DFT results

formula; space group; theory; volume [Å³/atom]
In₃Rh₄Y; R3̄m; DFT-r2SCAN; 17.2